Compound; Case; Theory; Remark; E_removal (easiest site found, any ligands from the surface) [eV]
11.2 H/nm² adsorbed on the initially bare 4H-SiC (112̄0) surface; removal of one surface atom as CH4(g), surface unit cell of 1.07 nm²; RPBE//r²SCAN+rVV10; "not checked against measurements; an upper bound"; 3.36
Pd(111) + 22.9 F/nm² (adsorbed on the bare surface); removal of one surface atom as Pd(g), surface unit cell of 0.79 nm²; rev-vdW-DF2//r²SCAN+rVV10; "not checked against measurements; a rebuilt layer, which a real surface needn't reach; an upper bound; its electronic state is in doubt; r2SCAN+rVV10's magnetism here may be an artefact"; 4.02
Si(110) with top-site H termination (one H per top Si atom) and 9.6 I per nm² substituted for H; removal of one surface atom as SiI2(g), surface unit cell of 1.25 nm²; rev-vdW-DF2//r²SCAN+rVV10; "not checked against measurements; a rebuilt layer, which a real surface needn't reach; an upper bound"; 2.57
SrO-terminated tetragonal SrTiO₃(001), initially clean, with 2.5 HBr nm⁻² adsorbed; removal of one surface atom as SrBr2(g), surface unit cell of 1.21 nm²; rev-vdW-DF2//r²SCAN+rVV10; "not checked against measurements; an upper bound"; 4.14